DFT results

| formula | space group | case | method | remark | binding energy of interstitial Cl to the vacancy (positive if they attract, without zero-point energy) [eV] | binding energy of interstitial Cl to the vacancy (positive if they attract, with zero-point energy from r2SCAN) [eV] |
|---|---|---|---|---|---|---|
| cubic RuTi | Pm-3m, no. 221 | chlorine trapped by the ruthenium vacancy, chlorine with 4 Ti and 1 Ru in its coordination shell | r2SCAN+rVV10 on rescaled r2SCAN geometries | not checked against measurements | 4.77 | 4.79 |
| hexagonal vanadium aluminum carbide (V2AlC) | P63/mmc, no. 194 | chlorine trapped by the carbon vacancy, Cl adjacent to 6 V | r2SCAN+rVV10 on rescaled r2SCAN geometries | not checked against measurements | 2.16 | 2.15 |